DFT results

Al2Ir (space group C2/m, monoclinic) | DFT-LDA | density of states within about 0.2 eV of the Fermi level 0.380 states/eV per atom
YbNi2Si2 (space group I4/mmm, tetragonal), (100) plane strained biaxially by +0.75% | DFT (r2SCAN) | density of states within about 0.2 eV of the Fermi level 1.341 states/eV per atom | energy relative to the unstrained cell 1.172 meV/atom | mean in-plane stress, positive in tension 1.758 GPa
Cr3B4 (space group Immm) | hybrid DFT (HSE06) | density of states within about 0.2 eV of the Fermi level 0.367 states/eV per atom
Sc2Pd2CuAu (space group Amm2, orthorhombic) | WC | density of states within about 0.2 eV of the Fermi level 0.601 states/eV per atom